DFT results

According to r2SCAN, an O atom (bonded to 1 In, 2 Ga and 1 Zn; to 1 In, 1 Ga and 1 Zn without the defect; 3.21 Å from the defect) at an O vacancy with one H 4.2 Å away (charge -1; as H on metal; the missing O was bonded to 1 In and 3 Zn; the metals nearest to the vacant site are Ga at 1.5 Å, In at 1.8 Å, Zn at 2.5 Å, Zn at 2.6 Å and Zn at 3.3 Å) in amorphous In-Ga-Zn oxide (In:Ga:Zn = 1:1:4) (remark: such values missed their lab check; a learned potential made the glass; metals trap two of the electrons, and in HSE06 such forms are almost never as stable as charge +1) has a ¹⁷O quadrupole coupling constant (C_Q) of 3.17 MHz and a quadrupole asymmetry parameter η of 0.46.
According to PBE0-D3(BJ)//ωB97X-D3(BJ), the gas-phase protolysis MgCp2 + HCl → MgCpCl + CpH (remark: the same calculation in ωB97M-V missed its lab check on activation energies; a lower saddle may exist) has an enthalpy of activation at 298 K (singlet pathway, from separated reactants) of 10.9 kJ mol⁻¹.
At the ωB97M-V/C-PCM//B3LYP-D4 level, the aqueous cleavage of the Si-N bond of SiF3-N(SiH3)2 (a cluster model of silicon nitride) by F⁻ (4 further explicit waters, etchant at 1 mol/L, associative path) (remark: this method missed its lab check; ωB97M-V's Si-N barriers are far below those from measured etch rates) shows a free energy of activation ΔG_act (25 °C, max. rise from reactants or any prior minimum) of 58.6 kJ mol⁻¹ and a log10(k_Eyring/s⁻¹) per bond at 25 °C with 1 mol/L etchant of 2.5.
According to r2SCAN+rVV10 with HSE06 band edges, Cu incorporated on the In sublattice in indium phosphide (remark: such peaks were too low in GaN; this method missed its lab check on levels) has an emission peak energy for radiative hole capture in charge state -2 of 0.72 eV.
At the PBE0-D3(BJ)//ωB97X-D3(BJ) level, the pre-reaction complex of the gas-phase ligand exchange ReF6 + Zn(C2H5)2 → Re(C2H5)F5 + Zn(C2H5)F (doublet) (remark: not checked against measurements; strong spin-orbit coupling is left out) shows an enthalpy relative to the separated reactants at 298 K of -12.4 kJ mol⁻¹.
At the rev-vdW-DF2 level, SiH3SiH2SiH2 adsorbed on Si-terminated TaSi2(10-12) precovered with 11.8 Si per nm² (1.53 nm² cell) (remark: this method missed its lab check on clean surfaces) shows an E_form using SiH4 gas and H2 gas as references of -1.07 eV.
According to r2SCAN on HSE06 geometries, a B–Li defect pair (B_Al–Li_Al) in aluminum nitride (charge 0, spin 1, about C1 symmetry, nucleus: Al with 4 N at 1.87 to 1.91 Å, 3.03 Å from the atom with the most spin) (remark: the isotropic part lacks core polarization) has a ²⁷Al isotropic hyperfine coupling constant of -12.9 MHz and a ²⁷Al dipolar hyperfine coupling b (A∥ = a_iso + 2b) of 0.42 MHz.
According to ωB97X-D3(BJ), the transition state of the gas-phase abstraction Cu(P(CH3)3)Cp + O → Cu(P(CH2)(CH3)2)Cp + OH (triplet path) has a magnitude of the imaginary vibrational frequency of 1936 cm⁻¹, an internuclear distance R(Cu–O) of the additional bond between the two reactant fragments of 1.91 Å, a bond order (Mayer) of the additional Cu···O bonding interaction between the reactants of 0.74, an internuclear distance R(C–O) of the additional bond between the two reactant fragments of 2.42 Å, a bond order (Mayer) of the additional C···O bonding interaction between the reactants of 0.13 and a Hirshfeld fragment charge (first reactant) of 0.41 e.